DFT results

compound; system; theory; remark; Arrhenius activation energy of the reaction from the adsorbed state (250 °C) [eV]; log10 of the rate constant of the reaction from the adsorbed state in s⁻¹ (250 °C); log10 of the reverse rate constant in s⁻¹ (250 °C); Arrhenius activation energy of desorption of the gaseous product (250 °C) [eV]; log10 of the rate constant of desorption of the gaseous product in s⁻¹ (250 °C); log10 of the reaction probability per collision (250 °C)
amorphous SiO2 with 4.1 OH per nm², carrying the product of O-H* + RuCpEt(CO)2 → O-Ru(C5H5)(CO)2* + C2H6; reaction Ru(C5H5)(CO)2* + H2 → RuH(C5H5)(CO)2* + H* (with that H on an atom that held the fragment, and then RuC7H6O2 leaves to the gas), lateral cell area 1.45 nm², under 10 Pa of gas; transition-state theory on rev-vdW-DF2//r²SCAN+rVV10; "not checked against measurements; one patch of a glass that a learned potential made; the precursor's own reaction is doubtful; the slab has a lower form"; 1.13; 1.1; -0.3; 0.74; 11.4; -12.2